When Mg2Ag3PdZn2 (Fmmm) is calculated with r2SCAN, the E_form is -0.2 eV/atom.
We ran r²SCAN+D3(BJ) on a 2D form of Mg3Sn5O8 (Cmm2) (2 layers thick) (remark: doubtful) and found that its E_vac − E_VBM is 4.9 eV.
When a 2D form of ThNAt (P4/nmm) (3 layers thick) is calculated with MS0, the E_vac − E_VBM is 5.7 eV.
When In substituting for Sn (site 1 of 3) in TiFe6Sn6 (P6/mmm) (1 in 18) is calculated with r2SCAN (remark: not the ground state), the length of lattice vector a is 5.321 angstrom, the length of lattice vector c is 8.939 angstrom, the average of the 6 shortest interatomic distances from the doping site is 2.701 angstrom and the atomic volume change ΔΩ/Ω0 is 0.104 %.